DFT (r2SCAN) run on Mg4InGa3 (P4/mmm) finished: 450 nm reflectance = 74 %, 550 nm reflectance = 61 %, 633 nm reflectance = 95 %, 650 nm reflectance = 96 %
DFT (r2SCAN) run on YCoNi (P-6m2) finished: 450 nm reflectance = 60 %, 550 nm reflectance = 58 %, 633 nm reflectance = 58 %, 650 nm reflectance = 58 %
DFT (r2SCAN) run on rhombohedral Ga₄Pd₂NiSr (R-3m) finished: 450 nm reflectance = 47 %, 550 nm reflectance = 54 %, 633 nm reflectance = 53 %, 650 nm reflectance = 55 %
r²SCAN+rVV10 run on monoclinic Y₆P₂Te₃Se (C2/m) finished: 450 nm reflectance = 23 %, 550 nm reflectance = 25 %, 633 nm reflectance = 22 %, 650 nm reflectance = 24 %
r²SCAN+rVV10 run on rhombohedral ScY₃La₃Se₈ (R-3m) finished: 450 nm reflectance = 10 %, 550 nm reflectance = 14 %, 633 nm reflectance = 14 %, 650 nm reflectance = 16 %
DFT (r2SCAN) run on Ni3TiTe4 (P-43m) finished: 450 nm reflectance = 44 %, 550 nm reflectance = 31 %, 633 nm reflectance = 35 %, 650 nm reflectance = 36 %
DFT (r2SCAN) run on orthorhombic In₄Hf₃Mg (Pmna) finished: 450 nm reflectance = 53 %, 550 nm reflectance = 55 %, 633 nm reflectance = 55 %, 650 nm reflectance = 55 %
DFT (r2SCAN) run on Cu2BS3 (Cc) finished: 450 nm reflectance = 14 %, 550 nm reflectance = 11 %, 633 nm reflectance = 7 %, 650 nm reflectance = 7 %
DFT (r2SCAN) run on rhombohedral Cu₂Ni₃ (R-3m) finished: 450 nm reflectance = 60 %, 550 nm reflectance = 65 %, 633 nm reflectance = 68 %, 650 nm reflectance = 68 %
DFT (r2SCAN) run on Ti4Nb4Zn (I4/mmm) finished: 450 nm reflectance = 53 %, 550 nm reflectance = 62 %, 633 nm reflectance = 63 %, 650 nm reflectance = 63 %
DFT (r2SCAN) run on tetragonal CuMg₂Sc (I4/mmm) finished: 450 nm reflectance = 49 %, 550 nm reflectance = 55 %, 633 nm reflectance = 62 %, 650 nm reflectance = 62 %
DFT (r2SCAN) run on trigonal PaBa₃Li₂O₆ (P-3m1) finished: 450 nm reflectance = 12 %, 550 nm reflectance = 9 %, 633 nm reflectance = 8 %, 650 nm reflectance = 8 %
DFT (r2SCAN) run on hexagonal In₃CuPd₂Sc₃ (P-62m) finished: 450 nm reflectance = 44 %, 550 nm reflectance = 56 %, 633 nm reflectance = 60 %, 650 nm reflectance = 59 %
DFT (r2SCAN) run on cubic IrRuMnNb (F-43m) finished: 450 nm reflectance = 59 %, 550 nm reflectance = 59 %, 633 nm reflectance = 55 %, 650 nm reflectance = 54 %
DFT (r2SCAN) run on Chevrel-phase Mo₆YSe₈ finished: 450 nm reflectance = 43 %, 550 nm reflectance = 44 %, 633 nm reflectance = 44 %, 650 nm reflectance = 44 %
DFT (r2SCAN) run on tetragonal RhYCa₂Sr (P4/mmm) finished: 450 nm reflectance = 54 %, 550 nm reflectance = 53 %, 633 nm reflectance = 53 %, 650 nm reflectance = 52 %
DFT (r2SCAN) run on rhombohedral Ir₈ScY₃ (R3m) finished: 450 nm reflectance = 70 %, 550 nm reflectance = 66 %, 633 nm reflectance = 68 %, 650 nm reflectance = 67 %
DFT (r2SCAN) run on tetragonal GaZn₂IrBa (P4/mmm) finished: 450 nm reflectance = 44 %, 550 nm reflectance = 39 %, 633 nm reflectance = 37 %, 650 nm reflectance = 36 %
r²SCAN+rVV10 run on orthorhombic AlGaPd₂Ba₂ (Ibam) finished: 450 nm reflectance = 59 %, 550 nm reflectance = 62 %, 633 nm reflectance = 64 %, 650 nm reflectance = 64 %
DFT (r2SCAN) run on trigonal Sn₆CaBa₂ (P-3m1) finished: 450 nm reflectance = 60 %, 550 nm reflectance = 58 %, 633 nm reflectance = 57 %, 650 nm reflectance = 57 %
r²SCAN+rVV10 run on BaPdSb (P63/mmc) finished: 450 nm reflectance = 36 %, 550 nm reflectance = 48 %, 633 nm reflectance = 50 %, 650 nm reflectance = 49 %
DFT (r2SCAN) run on orthorhombic GaCu₂Mg₂ (Immm) finished: 450 nm reflectance = 59 %, 550 nm reflectance = 55 %, 633 nm reflectance = 73 %, 650 nm reflectance = 75 %
DFT (r2SCAN) run on cubic PdMgTe (F-43m) finished: 450 nm reflectance = 34 %, 550 nm reflectance = 34 %, 633 nm reflectance = 33 %, 650 nm reflectance = 33 %
DFT (r2SCAN) run on orthorhombic Au₂Ag (Cmcm) finished: 450 nm reflectance = 40 %, 550 nm reflectance = 84 %, 633 nm reflectance = 93 %, 650 nm reflectance = 93 %